formula & system & theory & remark & result \\
\hline
TiN(111), with a full layer of O in the places of the next N, and H on one O in three & reaction O-H* + AlMe3 → O-AlMe2* + CH4 (first ligand exchange), 0.93 nm² cell & transition-state theory on RPBE//r2SCAN+rVV10 & r2SCAN+rVV10 missed its lab check on barriers & log10 of the rate coefficient in s⁻¹ for crossing the barrier out of the adsorbed state at 100 °C 11.4; log10 of the rate coefficient in s⁻¹ for crossing the barrier out of the adsorbed state at 200 °C 11.8 \\
α-AlF3(01-12) with one added AlF3 unit & ligand transfer F* + Hhfac → hfac* + HF, which hands hfac to the added Al atom (originally bonded to 5 F), 1.92 nm² cell & transition-state theory on rev-vdW-DF2//r2SCAN+rVV10 & r2SCAN+rVV10 missed its lab check on barriers; a higher saddle may lie on the way; a lower path may exist; the barrier may be largely the molecule's release from another site; the products lie above the transition state & log10 of the unimolecular rate constant in s⁻¹ at 150 °C, adsorbed state to transition state -11.2; log10 of the unimolecular rate constant in s⁻¹ at 250 °C, adsorbed state to transition state -6.6; log10 of the unimolecular rate constant in s⁻¹ at 350 °C, adsorbed state to transition state -3.5 \\
hydroxylated α-cristobalite SiO$_{2}$(101) (single silanols, 4.9 OH/nm²) & reaction O-GaEt2* + N2H4 → O-GaEt(NHNH2)* + C2H6 (co-reactant's ligand exchange; following O-H* + GaEt3 → O-GaEt2* + C2H6; the grafted Ga is bonded to one O and one OH of the surface), 1.63 nm² cell & transition-state theory on HSE06-D3(BJ)//r2SCAN+rVV10 with a ωB97M-V cluster correction & r2SCAN+rVV10 missed its lab check on barriers & common logarithm of the rate coefficient in s⁻¹ for reaction from the adsorbed state at T = 100 °C -4.0; common logarithm of the rate coefficient in s⁻¹ for reaction from the adsorbed state at T = 200 °C -0.5; common logarithm of the rate coefficient in s⁻¹ for reaction from the adsorbed state at T = 300 °C 1.8; common logarithm of the rate coefficient in s⁻¹ for reaction from the adsorbed state at T = 400 °C 3.5 \\
hydroxylated α-Al$_{2}$O$_{3}$(0001), with 15.3 bridging OH per nm² & reaction O-H* + Ti(C5Me5)(OMe)3 → O-Ti(C5Me5)(OMe)2* + MeOH (first ligand exchange), 1.37 nm² cell & transition-state theory on r2SCAN+rVV10 & this method missed its lab check on barriers & common logarithm of the rate coefficient in s⁻¹ for reaction from the adsorbed state at T = 100 °C -4.3; common logarithm of the rate coefficient in s⁻¹ for reaction from the adsorbed state at T = 200 °C -0.8; common logarithm of the rate coefficient in s⁻¹ for reaction from the adsorbed state at T = 300 °C 1.6; common logarithm of the rate coefficient in s⁻¹ for reaction from the adsorbed state at T = 400 °C 3.2 \\
clean (110)-oriented InP surface & reaction Mg(C5H5)2(g) → MgC5H5* + C5H5* (dissociative adsorption; MgC5H5 goes to the In atom and C5H5 to the P atom) at two top atoms that face each other across a trough (bare In and bare P), 1.47 nm² cell & transition-state theory on ωB97M-V//r2SCAN+rVV10 & r2SCAN+rVV10 missed its lab check on barriers; a lower path may exist & log10 of the rate constant in s⁻¹ from an intermediate at 400 °C -1.1; log10 of the rate constant in s⁻¹ from an intermediate at 550 °C 1.3; log10 of the rate constant in s⁻¹ from an intermediate at 700 °C 2.9 \\
H-terminated Si(111) & reaction GeH3SiH3(g) + H* → GeH3* + SiH4(g) (exchange with a surface group; the molecule's Ge atom gives one of its own H atoms to the leaving group, and takes the surface's) at a surface Si atom, 1.15 nm² cell & transition-state theory on HSE06-D3(BJ)//r2SCAN+rVV10 & not checked against measurements & common logarithm of the rate coefficient in s⁻¹ for reaction from the adsorbed state at T = 800 °C 6.1 \\
pristine Ir(111) surface & reaction Ru(EtCp)2 → C14H17Ru* + H* (dissociative adsorption), 1.02 nm² cell & transition-state theory on rev-vdW-DF2//r2SCAN+rVV10 & r2SCAN+rVV10 missed its lab check on barriers; a lower path may exist; other bonds change too & log10 of the rate coefficient in s⁻¹ for crossing the barrier out of the adsorbed state at 100 °C 2.4; log10 of the rate coefficient in s⁻¹ for crossing the barrier out of the adsorbed state at 200 °C 4.5; log10 of the rate coefficient in s⁻¹ for crossing the barrier out of the adsorbed state at 300 °C 5.9; log10 of the rate coefficient in s⁻¹ for crossing the barrier out of the adsorbed state at 400 °C 6.9 \\
otherwise bare AlSb(110) & reaction CH3* + H* → CH4(g) (recombinative desorption) at two top atoms that face each other across a trough (Al-CH3 and Sb-H), 1.61 nm² cell & transition-state theory on rev-vdW-DF2//r2SCAN+rVV10 & r2SCAN+rVV10 missed its lab check on barriers & log k (base 10, s⁻¹), 400 °C 5.0; log k (base 10, s⁻¹), 550 °C 6.3; log k (base 10, s⁻¹), 700 °C 7.2 \\
amorphous Si$_{3}$N$_{4}$ surface terminated with 4.3 NH$_{2}$ and 4.3 NH per nm² & etch step (*N)Si(OH)3 + H2O(g) + H2O(g) → *NH + H2O(g) + Si(OH)4(g) (H2O breaking the last Si-N back bond, with a second H2O as the proton's relay; once the site has reacted with 2 H2O), at the Si that starts bonded to O at 1.63, O at 1.64, O at 1.64 and N at 1.71 Å, whose 1.71 Å bond breaks, 1.16 nm² cell & transition-state theory on r2SCAN+rVV10 & this method missed its lab check on barriers; its edge-sharing tetrahedra may be unusually reactive; one patch of a glass that a learned potential made; one site of one small amorphous model; the surface is metastable, as it has a lower form & common logarithm of the rate coefficient in s⁻¹ for crossing the barrier from the adsorbed state at 25 °C -16.5; common logarithm of the rate coefficient in s⁻¹ for crossing the barrier from the adsorbed state at 250 °C -4.7; common logarithm of the rate coefficient in s⁻¹ for crossing the barrier from the adsorbed state at 600 °C 1.6 \\
hydroxylated β-Ga$_{2}$O$_{3}$(010) with 5.8 terminal and 5.8 bridging OH/nm² & reaction O-H* + O-Ga(NMe2)2* → (O)2Ga(NMe2)* + HNMe2 (later ligand exchange; following O-H* + Ga(NMe2)3 → O-Ga(NMe2)2* + HNMe2; the grafted Ga is bonded to one O and one OH of the surface), 1.37 nm² cell & transition-state theory on ωB97M-V//r2SCAN+rVV10 & r2SCAN+rVV10 missed its lab check on barriers; other bonds change too; the products lie above the transition state & log10 of the rate constant in s⁻¹ from an intermediate at 100 °C 7.8; log10 of the rate constant in s⁻¹ from an intermediate at 200 °C 8.9; log10 of the rate constant in s⁻¹ from an intermediate at 300 °C 9.6; log10 of the rate constant in s⁻¹ from an intermediate at 400 °C 10.1 \\
amorphous Si$_{2}$N$_{2}$O with 1.7 × 10¹⁴ NH$_{2}$/cm², 3.4 × 10¹⁴ OH/cm² and 3.4 × 10¹⁴ NH/cm² & etch step (*O)SiF3 + HF(g) + HF(g) → *OH + HF(g) + SiF4(g) (HF breaking the last Si-O back bond, with a second HF as the proton's relay; once the site has reacted with 2 HF; the site also has a dative bond to *NH2), at the Si that starts bonded to F at 1.64, F at 1.64, F at 1.67, N at 1.75 and O at 1.77 Å, whose 1.77 Å bond breaks, 1.18 nm² cell & transition-state theory on HSE06-D3(BJ)//r2SCAN+rVV10 & r2SCAN+rVV10 missed its lab check on barriers; a higher saddle may lie on the way; a proton is already shared or passed in the adsorbed state; its edge-sharing tetrahedra may be unusually reactive; one patch of a glass that a learned potential made; one site of one small amorphous model; other bonds change too; the reference surface relaxed to a lower form; the relay never takes the proton; the surface is metastable, as it has a lower form & common logarithm of the rate coefficient in s⁻¹ for crossing the barrier from the adsorbed state at 25 °C -18.5; common logarithm of the rate coefficient in s⁻¹ for crossing the barrier from the adsorbed state at 250 °C -4.9; common logarithm of the rate coefficient in s⁻¹ for crossing the barrier from the adsorbed state at 600 °C 2.4 \\
H-terminated Si$_{0.5}$Ge$_{0.5}$(100)-(2×1) with one H per dimer atom & etch step (*Ge)(*Si)SiF2 + HF(g) + H2O(g) → (*Ge)SiF3 + *SiH + H2O(g) (HF breaking the Si-Si back bond, with H2O as the proton's relay; once the site has reacted with 1 HF), at the Si that starts bonded to F at 1.60, F at 1.61, Si at 2.35 and Ge at 2.39 Å, whose 2.35 Å bond breaks, 1.22 nm² cell & transition-state theory on r2SCAN+rVV10 & this method missed its lab check on barriers; a lower path may exist; one random arrangement of the alloy & common logarithm of the rate coefficient in s⁻¹ for crossing the barrier from the adsorbed state at 25 °C -8.0; common logarithm of the rate coefficient in s⁻¹ for crossing the barrier from the adsorbed state at 250 °C 0.0; common logarithm of the rate coefficient in s⁻¹ for crossing the barrier from the adsorbed state at 600 °C 4.1 \\